Simulation summary

As1 Mg3 Sb1 [Cmmm, No. 65] by r²SCAN+rVV10 => ΔHf -0.6 eV atom⁻¹
P1 Pd1 S1 [P2_1/c, No. 14] by HSEsol => ΔHf -0.6 eV atom⁻¹
Be15 Ni8 Os6 [Fm-3m, No. 225], no spin by DFT-r2SCAN => ΔHf -0.3 eV atom⁻¹
Cr1 Cs1 F3 [I4/mcm, No. 140] by r²SCAN+rVV10 => ΔHf -2.9 eV atom⁻¹